Calculated properties

HexSH adsorbed on bare Cu(111), coverage 0.67 per nm², intact by rev-vdW-DF2 → shortest interfacial S-Cu bond, adsorbate S to substrate Cu 2.35 Å